DFT results

We ran r²SCAN on YHfFe2CGe2 (Cm, monoclinic) and found that its ⟨d⟩ from the Hf site to its 2 NNs is 2.408 Å.

We ran r2SCAN+rVV10 on RaSrSTe (R3m, rhombohedral) and found that its atomic volume is 36.2 A^3/atom.

When Ta2MoOs (Fm-3m, cubic) is calculated with MN15-L, the mean density of states in a window of roughly ±0.2 eV centred on EF is 0.266 states/eV per atom and the average vF is 5.118 10⁵ m/s.

When PdO2F2 (P-1, triclinic) (pressurized to 2 GPa) is calculated with r2SCAN+D3(BJ), the atomic volume is 11.8 A^3/atom.